At the r2SCAN+rVV10 level, glassy Zn₀.₇₃Al₀.₂₇O₁.₁₃ (remark: a learned potential made the glass) shows a harmonic heat capacity (500 K) of 0.647 J/(g K) and a harmonic heat capacity (600 K) of 0.669 J/(g K). According to r2SCAN meta-GGA, a-Mo₀.₇₇Cu₀.₂₃ (remark: a learned potential made the glass; some cells are partly ordered) has a harmonic heat capacity (100 K) of 0.177 J/(g K), a harmonic heat capacity (150 K) of 0.225 J/(g K), a harmonic heat capacity (200 K) of 0.247 J/(g K), a harmonic heat capacity (250 K) of 0.259 J/(g K), a harmonic heat capacity (300 K) of 0.265 J/(g K) and a harmonic heat capacity (400 K) of 0.272 J/(g K). According to r2SCAN meta-GGA, a-Co₀.₈W₀.₀₈P₀.₁₂ (remark: a learned potential made the glass; some cells are partly ordered) has a harmonic heat capacity (100 K) of 0.203 J/(g K), a harmonic heat capacity (150 K) of 0.275 J/(g K), a harmonic heat capacity (200 K) of 0.313 J/(g K), a harmonic heat capacity (250 K) of 0.334 J/(g K), a harmonic heat capacity (300 K) of 0.347 J/(g K) and a harmonic heat capacity (400 K) of 0.361 J/(g K). According to r2SCAN+rVV10, amorphous Hf66Al34 oxide (remark: a learned potential made the glass) has a harmonic heat capacity (100 K) of 0.126 J/(g K), a harmonic heat capacity (150 K) of 0.194 J/(g K), a harmonic heat capacity (200 K) of 0.250 J/(g K), a harmonic heat capacity (250 K) of 0.294 J/(g K), a harmonic heat capacity (300 K) of 0.327 J/(g K) and a harmonic heat capacity (400 K) of 0.370 J/(g K). At the r2SCAN meta-GGA level, a-Zr₀.₆₁W₀.₃₉ (remark: a learned potential made the glass; some cells are partly ordered) shows a harmonic heat capacity (100 K) of 0.144 J/(g K), a harmonic heat capacity (150 K) of 0.169 J/(g K), a harmonic heat capacity (200 K) of 0.180 J/(g K), a harmonic heat capacity (250 K) of 0.185 J/(g K), a harmonic heat capacity (300 K) of 0.189 J/(g K) and a harmonic heat capacity (400 K) of 0.192 J/(g K). At the r2SCAN meta-GGA level, a-Fe₀.₆₂W₀.₀₅B₀.₃₃ (remark: a learned potential made the glass) shows a harmonic heat capacity (500 K) of 0.484 J/(g K) and a harmonic heat capacity (600 K) of 0.495 J/(g K). At the r2SCAN+rVV10 level, glassy Sn₀.₈Al₀.₂O₁.₉ (remark: a learned potential made the glass) shows a harmonic heat capacity (100 K) of 0.157 J/(g K), a harmonic heat capacity (150 K) of 0.242 J/(g K), a harmonic heat capacity (200 K) of 0.312 J/(g K), a harmonic heat capacity (250 K) of 0.365 J/(g K), a harmonic heat capacity (300 K) of 0.405 J/(g K) and a harmonic heat capacity (400 K) of 0.457 J/(g K). According to r2SCAN+rVV10, glassy boron-nitrogen-hydrogen (45 at.% B, 45 at.% N and 10 at.% H, 3.070 g/cm3) (remark: a learned potential made the glass; the glass is under strong stress) has a harmonic heat capacity (100 K) of 0.0843 J/(g K), a harmonic heat capacity (150 K) of 0.225 J/(g K), a harmonic heat capacity (200 K) of 0.404 J/(g K), a harmonic heat capacity (250 K) of 0.597 J/(g K), a harmonic heat capacity (300 K) of 0.784 J/(g K) and a harmonic heat capacity (400 K) of 1.11 J/(g K). According to r2SCAN+rVV10, amorphous Si15As6Se79 (remark: a learned potential made the glass) has a harmonic heat capacity (100 K) of 0.227 J/(g K), a harmonic heat capacity (150 K) of 0.272 J/(g K), a harmonic heat capacity (200 K) of 0.299 J/(g K), a harmonic heat capacity (250 K) of 0.314 J/(g K), a harmonic heat capacity (300 K) of 0.324 J/(g K) and a harmonic heat capacity (400 K) of 0.335 J/(g K). At the r2SCAN meta-GGA level, a-Fe₀.₅₈W₀.₀₇B₀.₃₅ (remark: a learned potential made the glass) shows a harmonic heat capacity (100 K) of 0.193 J/(g K), a harmonic heat capacity (150 K) of 0.283 J/(g K), a harmonic heat capacity (200 K) of 0.343 J/(g K), a harmonic heat capacity (250 K) of 0.384 J/(g K), a harmonic heat capacity (300 K) of 0.412 J/(g K) and a harmonic heat capacity (400 K) of 0.447 J/(g K). According to r2SCAN+rVV10, amorphous Ge42Se30S28 (remark: a learned potential made the glass) has a harmonic heat capacity (500 K) of 0.384 J/(g K) and a harmonic heat capacity (600 K) of 0.387 J/(g K). At the r2SCAN+rVV10 level, glassy Ti₀.₆₂Bi₀.₁₇Te₀.₂₁O₁.₉₂ (remark: a learned potential made the glass) shows a harmonic heat capacity (500 K) of 0.530 J/(g K) and a harmonic heat capacity (600 K) of 0.548 J/(g K). According to r2SCAN+rVV10, glassy Si₀.₆₃Al₀.₁₇Ca₀.₁Ge₀.₁O₁.₈₁ (remark: a learned potential made the glass) has a harmonic heat capacity (500 K) of 0.903 J/(g K) and a harmonic heat capacity (600 K) of 0.957 J/(g K). At the r2SCAN+rVV10 level, glassy Ge₀.₁₇Si₀.₁₄Te₀.₁₂Se₀.₅₇ (remark: a learned potential made the glass) shows a harmonic heat capacity (100 K) of 0.208 J/(g K), a harmonic heat capacity (150 K) of 0.252 J/(g K), a harmonic heat capacity (200 K) of 0.277 J/(g K), a harmonic heat capacity (250 K) of 0.291 J/(g K), a harmonic heat capacity (300 K) of 0.301 J/(g K) and a harmonic heat capacity (400 K) of 0.311 J/(g K). According to r2SCAN+rVV10, glassy Si₀.₆₆Na₀.₃₄O₁.₄₉ (remark: a learned potential made the glass) has a harmonic heat capacity (500 K) of 1.01 J/(g K) and a harmonic heat capacity (600 K) of 1.06 J/(g K). According to r2SCAN+rVV10, glassy Sb₀.₀₈Se₀.₉₂ (remark: a learned potential made the glass) has a harmonic heat capacity (100 K) of 0.224 J/(g K), a harmonic heat capacity (150 K) of 0.259 J/(g K), a harmonic heat capacity (200 K) of 0.276 J/(g K), a harmonic heat capacity (250 K) of 0.285 J/(g K), a harmonic heat capacity (300 K) of 0.290 J/(g K) and a harmonic heat capacity (400 K) of 0.295 J/(g K). At the r2SCAN+rVV10 level, glassy Ta₀.₆₁Ge₀.₃₉O₂.₃ (remark: a learned potential made the glass) shows a harmonic heat capacity (100 K) of 0.148 J/(g K), a harmonic heat capacity (150 K) of 0.216 J/(g K), a harmonic heat capacity (200 K) of 0.268 J/(g K), a harmonic heat capacity (250 K) of 0.309 J/(g K), a harmonic heat capacity (300 K) of 0.340 J/(g K) and a harmonic heat capacity (400 K) of 0.382 J/(g K). According to r2SCAN+rVV10, glassy Ta₀.₇₁Ge₀.₀₅Te₀.₂₄O₂.₃₅ (remark: a learned potential made the glass) has a harmonic heat capacity (500 K) of 0.369 J/(g K) and a harmonic heat capacity (600 K) of 0.382 J/(g K). According to r2SCAN+rVV10, glassy Sb₀.₄Se₀.₄₇S₀.₁₃ (remark: a learned potential made the glass) has a harmonic heat capacity (500 K) of 0.273 J/(g K) and a harmonic heat capacity (600 K) of 0.274 J/(g K). At the r2SCAN+rVV10 level, amorphous Sn57Zn27Mg16 oxide (remark: a learned potential made the glass) shows a harmonic heat capacity (100 K) of 0.179 J/(g K), a harmonic heat capacity (150 K) of 0.269 J/(g K), a harmonic heat capacity (200 K) of 0.338 J/(g K), a harmonic heat capacity (250 K) of 0.390 J/(g K), a harmonic heat capacity (300 K) of 0.428 J/(g K) and a harmonic heat capacity (400 K) of 0.476 J/(g K). According to r2SCAN+rVV10, glassy Si₀.₃₄Te₀.₂₉Se₀.₃₇ (remark: a learned potential made the glass) has a harmonic heat capacity (500 K) of 0.316 J/(g K) and a harmonic heat capacity (600 K) of 0.320 J/(g K). According to r2SCAN meta-GGA, a-Fe₀.₇₆Zr₀.₁₁B₀.₁₃ (remark: a learned potential made the glass) has a harmonic heat capacity (500 K) of 0.439 J/(g K) and a harmonic heat capacity (600 K) of 0.445 J/(g K). At the r2SCAN+rVV10 level, amorphous Hf54Si46 oxynitride with 50% N (remark: a learned potential made the glass) shows a harmonic heat capacity (500 K) of 0.407 J/(g K) and a harmonic heat capacity (600 K) of 0.428 J/(g K). At the r2SCAN+rVV10 level, glassy Si₀.₅K₀.₂₅P₀.₂₅O₁.₇₅ (remark: a learned potential made the glass) shows a harmonic heat capacity (500 K) of 0.924 J/(g K) and a harmonic heat capacity (600 K) of 0.978 J/(g K). At the r2SCAN+rVV10 level, amorphous Ge27Ag18Te30Se25 (remark: a learned potential made the glass) shows a harmonic heat capacity (100 K) of 0.199 J/(g K), a harmonic heat capacity (150 K) of 0.226 J/(g K), a harmonic heat capacity (200 K) of 0.238 J/(g K), a harmonic heat capacity (250 K) of 0.245 J/(g K), a harmonic heat capacity (300 K) of 0.248 J/(g K) and a harmonic heat capacity (400 K) of 0.252 J/(g K). According to r2SCAN+rVV10, glassy Al₀.₅Ge₀.₅O₁.₇₅ (remark: a learned potential made the glass) has a harmonic heat capacity (100 K) of 0.215 J/(g K), a harmonic heat capacity (150 K) of 0.340 J/(g K), a harmonic heat capacity (200 K) of 0.444 J/(g K), a harmonic heat capacity (250 K) of 0.529 J/(g K), a harmonic heat capacity (300 K) of 0.595 J/(g K) and a harmonic heat capacity (400 K) of 0.688 J/(g K). At the r2SCAN+rVV10 level, glassy Ge₀.₄₃Sb₀.₂₅Se₀.₃₂ (remark: a learned potential made the glass) shows a harmonic heat capacity (500 K) of 0.282 J/(g K) and a harmonic heat capacity (600 K) of 0.284 J/(g K). At the r2SCAN meta-GGA level, a-Ca-Al-Ga (20 at.% Al and 20 at.% Ga, balance Ca) (remark: a learned potential made the glass) shows a harmonic heat capacity (100 K) of 0.408 J/(g K), a harmonic heat capacity (150 K) of 0.486 J/(g K), a harmonic heat capacity (200 K) of 0.521 J/(g K), a harmonic heat capacity (250 K) of 0.539 J/(g K), a harmonic heat capacity (300 K) of 0.550 J/(g K) and a harmonic heat capacity (400 K) of 0.560 J/(g K). At the r2SCAN+rVV10 level, amorphous Si55B45 oxynitride with 55% N (remark: a learned potential made the glass) shows a harmonic heat capacity (500 K) of 1.07 J/(g K) and a harmonic heat capacity (600 K) of 1.16 J/(g K). According to r2SCAN+rVV10, amorphous Sn80Hf15In5 oxide (remark: a learned potential made the glass) has a harmonic heat capacity (500 K) of 0.415 J/(g K) and a harmonic heat capacity (600 K) of 0.429 J/(g K). At the r2SCAN+rVV10 level, amorphous Al49Y24Hf18Zr9 oxide (remark: a learned potential made the glass) shows a harmonic heat capacity (500 K) of 0.566 J/(g K) and a harmonic heat capacity (600 K) of 0.590 J/(g K). According to r2SCAN+rVV10, glassy Al₀.₅₆Lu₀.₃₃Ti₀.₁₁O₁.₅₆ (remark: a learned potential made the glass) has a harmonic heat capacity (500 K) of 0.535 J/(g K) and a harmonic heat capacity (600 K) of 0.558 J/(g K).